First-principles data

GGA-PBEsol run on Ba2OsBiO6 (space group R-3), at 3 GPa (remark: not the ground state) finished: V/N = 14.8 Å3/atom
r2SCAN meta-GGA run on Co2NiSi3P6 (space group C2), +2.4% biaxial strain parallel to (010) finished: V/N = 16.8 Å3/atom
GGA-PBEsol run on Zr2VN3 (space group C2/m) finished: density of states within about 0.4 eV of the Fermi energy = 0.488 states/eV per atom, degree of spin polarisation around EF = 22.21 %, largest atomic spin magnetic moment = 1.067 μ_B
HSE06 hybrid DFT run on Cd2HgCu2S5 (space group R3m) finished: ΔHf = -0.31 eV per atom
PET-OMat-S (machine-learned potential) run on HfTiWSn (space group P4mm) finished: V/N = 18.8 Å3/atom
optB88-vdW run on V6RuMo (space group P4/mmm) finished: density of states within about 0.2 eV of the Fermi energy = 0.953 states/eV per atom
r2SCAN meta-GGA run on RbLiZnF6 (space group P312) finished: V/N = 15.4 Å3/atom
HSE06 hybrid DFT run on TlScTe2 (space group R3m) finished: ΔHf = -1.09 eV per atom
OFR2 run on MoRu3RhAl3 (space group Amm2) finished: theoretical Eg = 0.00 eV
PET-OMAD-S (machine-learned potential) run on CdSnBiSb (space group Cm) finished: V/N = 35.9 Å3/atom
TM run on Ba2Zn2SiPb (space group P-6m2) finished: V/N = 29.0 Å3/atom
AM05 run on CdAl4As4S (space group R3m) finished: V/N = 23.3 Å3/atom